Calculated properties

r2SCAN+rVV10 run on Ca6Sb2Te3 (C2/m, monoclinic) finished: net moment = 0.00 μB per atom
r2SCAN+rVV10 run on SrTh2SiBi2 (P-3m1, trigonal) finished: net moment = 0.00 μB per atom
DFT (PBEsol) run on YIr3B (Cm) finished: net moment = 0.00 μB per atom
r2SCAN meta-GGA run on Hf2W3Os (R-3m, rhombohedral) finished: net moment = 0.00 μB per atom
r2SCAN+rVV10 run on Li2Ca6Mg3ZrS12 (C2) finished: net moment = 0.00 μB per atom
r2SCAN meta-GGA run on La4AlN3 (P63/mmc) (remark: the magnetic order is undecided) finished: net moment = 0.00 μB per atom
HSE06 hybrid DFT run on phenakite-type Be2GeO4 finished: net moment = 0.00 μB per atom
r2SCAN+rVV10 run on WSeCl4 (I4, tetragonal) finished: net moment = 0.00 μB per atom
r2SCAN+rVV10 run on CsLiUSe3 (Cmcm, orthorhombic) finished: net moment = 0.00 μB per atom
HSE06 hybrid DFT run on LiV6O7 (R-3) finished: net moment = 0.07 μB per atom
r2SCAN+rVV10 run on BaB2O4 (Aea2, orthorhombic) finished: net moment = 0.00 μB per atom
r2SCAN meta-GGA run on Hf2Ru3In2 (I4/mmm, tetragonal) finished: net moment = 0.00 μB per atom